Calculated properties

| crystal | system | functional | remark | local moment on the Pd atom (charge +1, in its PAW sphere) [μB] |
|---|---|---|---|---|
| B3 aluminium phosphide | interstitial palladium atom (Pd_i) | r²SCAN | the spin is unsure; a lower state may be missing; this charge state isn't settled | 0.17 |